| compound | space group | case | theory | remark | result |
|---|---|---|---|---|---|
| TiCo3 | P63/mmc | (0001) surface, 14.4 Å film | PBEsol | - | E_surf 2.62 J m⁻² |
| Ba2InTe4 (100) | No. 11 | film thickness 7.8 Å | SCAN+rVV10 | doubtful: it includes the strain energy of another functional's geometry | E_surf 0.47 J m⁻² |
| La3Zn2Ga | No. 123 | Li at the Zn position, 1-in-8 replacement | r2SCAN+SOC | - | density of electronic states g(E) within roughly 0.4 eV on either side of the Fermi level 0.867 states/eV per atom |
| SrAgTeF | No. 129 | Sb at the Te position, 1-in-8 replacement | MACE-MPA-0 (machine-learned potential) | - | substitution energy E_sub 1.12 eV |
| Ru5RhPt2 | P3m1 | (11-20) surface, 4.1 Å film | PBEsol | - | calculated band-gap energy 0.00 eV |
| InGa5P6 | No. 3 | neutral vacancy on the Ga sublattice (site 3 of 3), 24-atom supercell, elemental reference states | HSE06 | doubtful: it includes the strain energy of another functional's geometry | formation enthalpy 5.15 eV |
| RbNaPtAs2 | No. 63 | Si at the As position, 1-in-16 replacement | r2SCAN | - | lattice parameter a 6.683 Å; unit-cell edge length b 12.90 Å; cell parameter along the c axis 5.898 Å; average distance from the impurity site to the 3 nearest atoms 2.389 Å; relative change in volume per atom -1.878 % |
| Cs2NaCrF6 (110) | No. 225 | film thickness 12.2 Å | PBEsol | - | VBM depth below vacuum 4.23 eV |